At the DFT-r2SCAN level, carbon incorporated interstitially at the asymmetric Σ75 (3 -4 0)/(2 -11 10) interface between CsCl-type RuAl grains misoriented by 52.2° (site 113 of 125, sorted from most to least stable with an ML potential, 0.75 solute atoms nm⁻²) (remark: not checked against measurements) shows a segregation energy from its most stable site in bulk RuAl (negative if bound) of 1.15 eV.